Simulation summary

Compound	Space group	System	Functional	Remark	Calculated energy band gap [eV]	experimental value
Ga1 In1 O3	P63/mmc	lattice parameters set to ScInO3 values	HSEsol	-	2.08	unstrained Ga1 In1 O3 (β-Ga2O3 type, C2/m): band gap = 3.3 eV (approximate)
SrNi2Ag3	P6/mmm	+0.5% biaxial strain in the (0001) plane	r2SCAN meta-GGA	-	0.00	-
Se4 Sn1 Zr1	I-4	-	r2SCAN meta-GGA	-	1.15	-
Cd2 S1 Te1	P3m1	biaxial ε∥ = +1.5%, (0001) plane	DFT-LDA	-	0.00	-
Si2 W1 Zr1	Pmmm	-	GGA-PBEsol	-	0.00	-
Al1 Ga1 In5 N7	R3m	+2.4% (0001) biaxial strain, out-of-plane dimension fixed	BLYP	-	0.00	-
Ge1 O10 Zr4	I4/mmm	-	WC	doubtful: the gap is so narrow that the bands may be crossed or inverted	0.12	-
FePd6Au	P4/mmm	+1.5% biaxial strain in the (110) plane, other dimensions held	GGA-PBE	-	0.00	-
K2NiF4-type Ba2SnO4	-	biaxial ε∥ = -1.5%, (110) plane	PBE0@PBE	-	5.27	-
alpha-V2O5	-	biaxial ε∥ = -3.6%, (001) plane	B3LYP	-	3.78	unstrained V2O5 (Pmmn): band gap = 2.2 eV (indirect)
Na2PtO6	R-3	at 1.5 GPa	HSE06@PBE	-	2.90	-
Mo3 S6 Se2 V1	Pm	-	DFT-LDA	-	0.00	-